DFT results

alpha-Al2O3 [R-3c], C on O's site next to Si on Al's site, charge 0, spin 1/2, about C1 symmetry, nucleus: O with 4 Al at 1.86 to 1.97 Å, 2.73 Å from the atom with the most spin by PBEsol on HSE06 geometries => isotropic part of the ¹⁷O hyperfine tensor -25.9 MHz, axial component of the ¹⁷O hyperfine tensor, (A∥ − A_iso)/2 -6.45 MHz, e²qQ/h for ¹⁷O 2.20 MHz, Voronoi spin population of the atom 0.045 electrons